Ti4VGa5 (#123) was studied in DFT-PBEsol, where its volume equals 14.7 Å³/atom.